First-principles data

When an O atom (bonded to 1 In, 1 Ga and 1 Zn; 3.02 Å from the defect) at an O vacancy holding one H (charge +1; as H on metal; the missing O was bonded to 2 In and 2 Zn; nearest metals In at 2.0 Å, Zn at 2.2 Å, Zn at 2.2 Å, In at 2.6 Å and Zn at 3.2 Å) in amorphous InGaZnO4 is calculated with r²SCAN (remark: not checked against measurements; a learned potential made the glass; without the cell's charged background, about 0.2 eV higher per unit of positive charge; with the core hole its sign may differ), the initial-state O 1s binding-energy shift (relative to its element's mean in the defect-free film) is 0.39 eV and the initial-state O 1s binding-energy shift (relative to the same atom without the defect) is 0.11 eV.